First-principles data

| Formula | Symmetry | Functional | Theoretical density [g/cm3] | Energy relative to competing phases [meV/atom] | Cohesion energy [eV atom⁻¹] |
|---|---|---|---|---|---|
| Na2CdGeSe4 | I-4 | r²SCAN+rVV10 | 4.10 | 27 | 3.13 |